DFT results

compound, space group, system, functional, remark, result
bare β-Ga2O3(010), -, "surface O atom (bonded to 4 Ga; 1.6 Å below the adsorbate-free surface's top heavy atom) beside reacted H2S (split into SH (on Ga) and H (on O)), coverage 0.73 per nm²", r2SCAN on r2SCAN+rVV10 geometries, "the surface is metastable, as it has a lower form; other products may be lower", "O Bader charge (ground state) -1.30 e; QTAIM charge of O in the presence of the core hole, including the hole's charge -0.82 e"
monoclinic HfO2, P21/c, "Sn on Hf's site next to Sr on Hf's site, charge -2", r²SCAN, -, atoms-in-molecules (AIM) charge of one oxygen atom 4.3 Å from the defect's center -1.35 e
alpha-quartz germanium oxide, No. 152, "Ti dopant on a Ge site, net charge 0 e", r²SCAN, -, average Bader charge of 4 O atoms 1.8 Å from the defect center -1.19 e; average Bader charge of 4 Ge atoms 3.2 Å from the defect center 2.51 e; average Bader charge of 4 O atoms 3.4 Å from the defect center -1.26 e; average Bader charge of 2 O atoms 3.7 Å from the defect center -1.26 e; atoms-in-molecules (AIM) charge of one oxygen atom 4.1 Å from the defect's center -1.26 e
HfZrO4, Pc, "Ta on Hf's site next to a vacancy of Zr, polar orthorhombic phase, Hf and Zr in alternate (001) planes, charge -3", r²SCAN, -, atoms-in-molecules (AIM) charge of one oxygen atom 3.0 Å from the defect's center -1.23 e; atoms-in-molecules (AIM) charge of one zirconium atom 3.0 Å from the defect's center 2.63 e; atoms-in-molecules (AIM) charge of one oxygen atom 3.1 Å from the defect's center -1.28 e; atoms-in-molecules (AIM) charge of one oxygen atom 3.2 Å from the defect's center -1.30 e; atoms-in-molecules (AIM) charge of one zirconium atom 3.3 Å from the defect's center 2.62 e; atoms-in-molecules (AIM) charge of one oxygen atom 3.6 Å from the defect's center -1.32 e
hydroxylated (-111) surface of monoclinic ZrO2 with 4.5 bridging OH groups per nm², -, "surface O atom (bonded to 3 Zr, and to B of the adsorbate; 0.9 Å below the adsorbate-free surface's top heavy atom) beside intact adsorbed BF3, adsorption density 0.75 nm⁻²", r2SCAN on r2SCAN+rVV10 geometries, a bond of the surface opens, "O Bader charge (ground state) -1.50 e; QTAIM charge of O in the presence of the core hole, including the hole's charge -0.89 e"
"hydroxylated wurtzite ZnO(0001), with 5.6 bridging OH per nm²", -, "surface O atom (bonded to H and Zn, and to Al of the adsorbate; 0.7 Å above the adsorbate-free surface's top heavy atom) beside reacted AlEt3 (split into C4H10Al (on O) and C2H5 (on Zn)), coverage 0.92 per nm²", r2SCAN on r2SCAN+rVV10 geometries, the slab has an unscreened polarization field; other products may be lower, "O Bader charge (ground state) -1.45 e; QTAIM charge of O in the presence of the core hole, including the hole's charge -0.89 e"
rhombohedral lanthanum aluminum oxide, -, "F–Mg defect pair (F_O–Mg_Al), net charge 0 e", r²SCAN, -, average Bader charge of 2 O atoms 3.3 Å from the defect center -1.56 e; atoms-in-molecules (AIM) charge of one oxygen atom 3.4 Å from the defect's center -1.56 e; atoms-in-molecules (AIM) charge of one oxygen atom 3.5 Å from the defect's center -1.56 e; atoms-in-molecules (AIM) charge of one oxygen atom 4.8 Å from the defect's center -1.57 e; atoms-in-molecules (AIM) charge of one aluminum atom 4.8 Å from the defect's center 2.51 e
non-crystalline Ta2O5 carrying 4.7 OH per nm² of surface, -, "surface O atom (bonded to H and 3 Ta; 2.5 Å below the adsorbate-free surface's top heavy atom) beside intact adsorbed pyridine, adsorption density 0.79 nm⁻²", r2SCAN on r2SCAN+rVV10 geometries, "one small patch, and a learned potential made the glass; the surface is metastable, as it has a lower form", "O Bader charge (ground state) -1.32 e; QTAIM charge of O in the presence of the core hole, including the hole's charge -0.86 e"
0.25 ML O(hcp)/Ru(0001)-(2×2), -, "surface O atom (bonded to 3 Ru, and to Ga of the adsorbate; 0.1 Å above the adsorbate-free surface's top heavy atom) beside intact adsorbed GaCl3, adsorption density 0.99 nm⁻²", r2SCAN on r2SCAN+rVV10 geometries, "at best metastable, as a reacted form is lower", "O Bader charge (ground state) -1.08 e; QTAIM charge of O in the presence of the core hole, including the hole's charge -0.75 e"
TiN(001)/amorphous Ta2O5/TiN(001) with an excess of 5.2 O atoms nm⁻², -, O atom (bonded to 2 Ta at 1.87 to 1.92 Å with an angle of 157°; 3.4 Å from the defect's centre; 5.2 Å into the amorphous Ta2O5 from the electrode's outer plane) at N on O's site (2.0 Å into the amorphous Ta2O5 from the electrode's outer plane) in a stack, r²SCAN, one small model of the interface, O Bader charge (ground state) -1.18 e; number of extra electrons on the core-ionised atom in bands within approximately 1 eV of the Fermi level 0.00
α-cristobalite SiO2(101) with 4.9 single silanols per nm², -, "O atom (in C4H10AlO3; bonded to 2 O) of the adsorbed product of the step O-AlEt2* + O3 → O-AlEt(OOOEt)* (earlier: AlEt3 monomer binds at O-H and loses Et as C2H6), coverage 0.61 per nm²", r2SCAN on r2SCAN+rVV10 geometries, "the product may have lower forms; less sure, as electrons probably drifted into a level that the hole pulls down", "QTAIM charge of O in the presence of the core hole, including the hole's charge 0.02 e; Bader electrons gained by the adsorbate upon core-hole creation (overestimates the charge transfer) 0.15"
bare (111) surface of cubic bixbyite Y2O3, -, "O atom (bonded to Mo) of intact adsorbed MoO2Cl2, adsorption density 0.52 nm⁻²", r2SCAN on r2SCAN+rVV10 geometries, "partly dissociated, with a bond stretched by over 18%; at best metastable, as a reacted form is lower", O Bader charge (ground state) -0.74 e
Ge(100)-(2×1) with one OH and one H coadsorbed on each dimer in a non-alternating arrangement along the row, -, "surface O atom (bonded to H, and to B of the adsorbate; donating an H bond to O; 0.5 Å above the adsorbate-free surface's top heavy atom) beside reacted BCl3 (split into BCl2HO (with OH from the slab, with no bond to the surface) and Cl (on Ge)), adsorption density 0.78 nm⁻²", r2SCAN on r2SCAN+rVV10 geometries, other products may be lower, "O Bader charge (ground state) -1.49 e; QTAIM charge of O in the presence of the core hole, including the hole's charge -0.98 e"